First-principles data

## N on O's site in a stack of monoclinic HfO2(010) between TiN(001) electrodes with 3.7 more O per nm², 7.3 Å from the electrode's outer plane at interface 1, in the monoclinic HfO2, at a site bonded to 3 Hf, 9.4×10¹³ per cm²
LAK results
remark: one site in one model
charge state of the defect when the electrode sets the Fermi level: -1 e
Bader electron transfer from the defect to the electrode: -0.45
charge state of the N atom by Bader charge partitioning: -1.73 e